DFT results

Mg3Pt4Zn [No. 139] by DFT (PBEsol) → density of states within about 0.4 eV of the Fermi level 0.248 states/eV per atom
Sr2Pt6BSb [No. 166], P_B center, 1 out of 4 by DFT (LDA) → density of states within about 0.4 eV of the Fermi level 0.414 states/eV per atom
Zr2NiPt [No. 26] by DFT (r2SCAN) → density of states within about 0.4 eV of the Fermi level 0.765 states/eV per atom, shear modulus (Hill average) 41.54 GPa, Young's modulus (Hill average) 114.8 GPa, Poisson's ratio (Hill average) 0.381, longitudinal speed of sound in a polycrystal 4.635 km/s, transverse speed of sound in a polycrystal 2.029 km/s
Cu2InO4 [I41/a], neutral In vacancy, 28-atom cell by BEEF-vdW → density of states within about 0.4 eV of the Fermi level 0.272 states/eV per atom, net spin moment of the cell 0.000 μB, largest spin moment on one atom 0.000 μB
CoPt4Ni3Si8 [No. 6] by vdW-DF2 → density of states within about 0.4 eV of the Fermi level 0.266 states/eV per atom
PdNb2Se6 [C2/m], neutral Pd-on-Se antisite (site 1 of 3), 45-atom cell by vdW-DF-cx → density of states within about 0.4 eV of the Fermi level 0.265 states/eV per atom
Pd6Al [No. 148] by hybrid DFT (HSE06) → density of states within about 0.4 eV of the Fermi level 0.603 states/eV per atom
Nb4Cr4CN3 [No. 38] by DFT (r2SCAN) → density of states within about 0.4 eV of the Fermi level 0.383 states/eV per atom
Y8As4P3S [No. 166], neutral V_Y center (next to 3 As, 2 P and 1 S), periodic cell with 32 atoms by mBEEF → density of states within about 0.4 eV of the Fermi level 0.195 states/eV per atom
HfPtSe2Te2 [P-3m1], neutral Se-on-Hf antisite, 24-atom cell by OFR2 (remark: doubtful) → density of states within about 0.4 eV of the Fermi level 0.225 states/eV per atom
BaMg2AgSi [I4mm], neutral Ag vacancy, 25-atom cell by DFT (r2SCAN) → density of states within about 0.4 eV of the Fermi level 0.430 states/eV per atom
Si5CGe4 [No. 8], In_Si center (site 4 of 5), 1 out of 20 by hybrid DFT (HSE06) → density of states within about 0.4 eV of the Fermi level 0.094 states/eV per atom